Simulation summary

Cu4Cs4Te3Se [Cm], -3% [100] uniaxial strain by PET-OMAD-S (machine-learned potential) -> volume 39 Å³/atom
SnAuSb [P213] by GGA-PBEsol -> shear modulus (Hill average) 23.69 GPa, Young's modulus (Hill average) 64.88 GPa, elastic constant C11 138.0 GPa, elastic constant C12 55.02 GPa, elastic constant C44 15.98 GPa, Poisson's ratio (Hill average) 0.369
ScYCTe [P-6m2] by PET-OMAD-S (machine-learned potential) -> lowest optical phonon at the zone centre (negative if imaginary) 79.63 cm⁻¹
SnCd2SiAs4 [I-42m], +2.4% [100] uniaxial strain by HSE06 hybrid DFT -> energy relative to the unstrained cell 2.397 meV/atom, uniaxial stress, positive in tension 1.260 GPa
ordered Ga0.4Al0.6As [Cm], P = 2 GPa by r2SCAN meta-GGA -> theoretical smallest direct gap 2.079 eV
BiK2O3F [I4mm] by HSE06 hybrid DFT -> theoretical band gap 1.2 eV
A15 SnV3, under uniaxial strain of -1.5% in the [110] direction, other dimensions fixed by PET-MAD-S 1.6 (machine-learned potential) (remark: without LO-TO splitting) -> highest zone-center phonon frequency 273 cm-1
GaAgCl3Br [P1] by PET-OMAD-S (machine-learned potential) -> shear modulus (Hill average) 2.83 GPa, Young's modulus (Hill average) 7.21 GPa, Poisson's ratio (Hill average) 0.274, longitudinal speed of sound in a polycrystal 1.637 km/s, transverse speed of sound in a polycrystal 0.913 km/s, elastic Debye temperature 97.77 K
CrRbF6 [R-3], -3.6% (0001) biaxial strain by r2SCAN meta-GGA (remark: doubtful) -> lowest optical phonon at the zone centre (negative if imaginary) -465.8 cm⁻¹
Pt2ScLaGe2 [P-3m1] by GGA-PBEsol -> lowest optical phonon at the zone centre (negative if imaginary) 56.02 cm⁻¹
K2ZnZrS4 [P2/m] by vdW-DF3-opt1 -> mean electron effective mass 0.50 m_e
beryllium selenide [P42/mnm], +1% [001] uniaxial strain by SCAN -> volume 18 Å³/atom